DFT results

We ran r²SCAN on monoclinic LiO6RuY2 (P2_1/c) (remark: not the ground state) and found that its average volume per atom is 11.2 Å³/atom.